Simulation summary

According to HSE06, orthorhombic SnMgPb₂S₄ [Pmm2, #25] (with the lattice vectors of Pb₂CdSnS₄) has a theoretical lowest direct bandgap of 0.202 eV.